Simulation summary

At the DD-r2SCAN level, Ti_Al in rhombohedral perovskite lanthanum aluminum oxide (in its lowest form at each charge) (remark: not checked against measurements) shows a (+/0) charge transition level above the VBM of 4.47 eV. At the rev-vdW-DF2 level, the reaction CH3CH2OH* → CH3CH2O* + H* on Mo(110) with 1.1 toluene per nm² preadsorbed (1.75 nm² cell) (remark: this method missed its lab check on clean surfaces' barriers; the clean surface's cell may differ in width) shows a change in transition-state energy from the clean surface, with both energies relative to the gas of 0.05 eV. According to RPBE, a lone Si ad-atom on Mg(0001) (remark: not checked against measurements) has an adatom adsorption energy E_ads (gas-phase atom as zero, negative if bound) of -3.066 eV. According to r2SCAN+rVV10, HfO2 (polar orthorhombic Pca2₁) doped with Sc on 12.5% of the cation sublattice and charge-balanced by vacancies on 3.12% of O sites (clamped to the polar phase's (001) plane at +2% biaxial strain, in its own lowest orientation, one quasi-random Hf28Sc4O62 cell) has a volume per cation of 33.83 Å3 and an average in-plane stress (positive = tensile, negative = compressive) of 6.3 GPa. According to harmonic transition-state theory on RPBE//rev-vdW-DF2, the reaction N2H4* → 2 NH2* on Ru(0001) precovered with 1.3 cod per nm² (1.59 nm² cell, cod: 1,5-cyclooctadiene) has a log10 of the forward rate constant in s⁻¹ at 200 °C of 11.2, a log10 of the forward rate constant in s⁻¹ at 300 °C of 11.6, a log10 of the forward rate constant in s⁻¹ at 400 °C of 11.8 and a log10 of the reverse reaction rate per site in s⁻¹ at unit coverages and 300 °C of -3.8. At the DFT-HSE06 level, Ga on Zr's site next to a vacancy of O in monoclinic ZrO2 (P21/c) (charge +2, spin 1/2, on the O site with 3 Zr at a mean 2.09 Å, about C1 symmetry, nucleus: O with 1 Ga at 1.97 Å and 2 Zr at 2.18 to 2.68 Å, with the most spin) shows a ¹⁷O HFC principal value Aii (lowest in magnitude) of 72.8 MHz, a ¹⁷O HFC principal value Aii (second largest in magnitude) of 74.8 MHz, a principal component of A(¹⁷O) with the largest absolute value of -308 MHz and a core spin-polarisation contribution to A_iso(¹⁷O) of 110 MHz. According to LAK on r2SCAN geometries, an In atom (bonded to 6 O; 3.75 Å from the defect) at an O vacancy (charge 0; the missing O was bonded to 1 In, 1 Ga and 1 Zn; nearest metals Zn at 1.6 Å, Ga at 1.6 Å, In at 2.2 Å, Ga at 3.2 Å and Ga at 3.7 Å) in amorphous In-Ga-Zn oxide (In:Ga:Zn = 3:2:1) (remark: such values missed their lab check, which had only other elements; a learned potential made the glass) has a ¹¹⁵In quadrupole coupling C_Q (eQV_zz/h) of 241 MHz. At the HSE06 ΔSCF on r2SCAN geometries level, the Al_Si–B_Si complex in 4H-carborundum (P6_3mc) (4H polytype, charge 0, on the Si site with 4 C at 1.88 to 1.89 Å and the Si site with 4 C at 1.89 to 1.90 Å, atom: B with 3 C at 1.60 to 1.66 Å, part of the defect) (remark: such values missed their lab check, which had only other elements) shows a ΔEB(B 1s) relative to B_Si (q = -1) of 0.74 eV. At the DFT-r2SCAN level, an O atom (bonded to 2 In and 1 Ga; 2.95 Å from the defect) at an O vacancy (charge 0; the missing O was bonded to 2 In and 2 Ga; nearest metals In at 1.7 Å, Ga at 1.7 Å, In at 2.1 Å, Ga at 2.9 Å and Ga at 3.6 Å) in amorphous ternary oxide containing indium and gallium in a mole ratio of 2 to 1 (remark: not checked against measurements; a learned potential made the glass; includes a lasting rearrangement of the glass; with the core hole its sign may differ) shows an initial-state O 1s binding energy relative to the average for oxygen in the defect-free film of -0.39 eV and an initial-state oxygen 1s core-electron binding energy minus that of the same atom without the defect of -0.19 eV. According to r2SCAN-D4/SMD//B3LYP-D4 with no outer waters, the reduction half-reaction [WOCl2(OH)(H2O)2] + H⁺ + e⁻ ⇌ [WCl2(OH)2(H2O)2] in aqueous solution (remark: the same calculation in ωB97M-V/SMD missed its lab check; the method's mean absolute error on like measurements is 0.26 V) has a standard electrode potential vs SHE of -0.72 V. According to PBEsol (partly with r2SCAN force constants) + T-matrix and Boltzmann transport, P on O's site in α-Ga2O3 (R-3c) (charge +5, P relaxed off the site, like an interstitial beside a vacancy, no free-carrier scattering, 1e20 defects/cm³, averaged over directions) (remark: the same calculation in r2SCAN missed its lab check on dopants that give free carriers; the defect's scattering is probably a little low) has a lattice thermal conductivity κL at 300 K including only the force-constant perturbation of the defect of 9.43 W m-1 K-1. At the LAK on r2SCAN geometries level, a Zn atom (bonded to 4 O; 3.04 Å from the defect) at an O vacancy (charge +2; the missing O was bonded to 1 In and 3 Zn; nearest metals Zn at 2.2 Å, Zn at 2.2 Å, Zn at 2.3 Å, In at 2.4 Å and Zn at 3.0 Å) in amorphous In-Ga-Zn oxide (In:Ga:Zn = 1:3:6) (remark: such values missed their lab check; a learned potential made the glass; includes a lasting rearrangement of the glass; the sign means little, as η is near 1) shows a nuclear quadrupole coupling constant C_Q of ⁶⁷Zn of 20.2 MHz. At the DFT-r2SCAN level, vacancy-mediated migration of Be in NiAl (nickel monoaluminide) (Pm-3m) (on Al's site, paired with a vacancy of Al) (remark: not checked against measurements; in the lowest pair an atom of Ni has filled the Al vacancy and left its own site empty) shows a solute–vacancy binding energy (positive = attractive) of 0.01 eV. According to DFT-r2SCAN, interstitial N (N_i) diffusion in Mo2C (molybdenum hemicarbide) (Pbcn) (at rest N takes a site of C and pushes that atom out, at the highest saddle for diffusion in three dimensions, N next to 4 Mo, host C displaced off the lattice sites) has a lowest of the three local vibrational mode energies of N (host atoms fixed) of 71 meV, an intermediate ħω of the three localized N modes in a rigid host lattice of 80 meV and a highest vibrational mode energy ħω of N (host atoms fixed) of 92 meV. According to harmonic transition-state theory on r2SCAN+rVV10//rev-vdW-DF2, the reaction Rh(Me-amd)(CO)2* → Rh(Me-amd)(CO)* + CO* on Rh(111) precovered with 10.2 Si per nm² (1.57 nm² cell, Me-amd: N,N'-dimethylacetamidinate) (remark: the same calculation in rev-vdW-DF2 missed its lab check on clean surfaces' barriers; the barrier may be too high, as the path starts above the reactants' lowest state; the slab's lower magnetic state isn't used; may be too fast, as any rise to the separated fragments isn't counted) has a log10 of the reaction probability per gas-surface collision at 300 °C of 0.0. At the r2SCAN+rVV10 with HSE06 band edges level, P_Ge in Ge4 S3 Se1 (P-1) (an ordered alloy, on the 2i site with 2 S + 1 Se neighbours at a mean 2.47 Å, with the pure elements as reservoirs) (remark: not checked against measurements) shows a formation energy for EF in the middle of the band gap of 1.09 eV and a favoured charge state with the Fermi energy at the middle of the band gap of 1 e.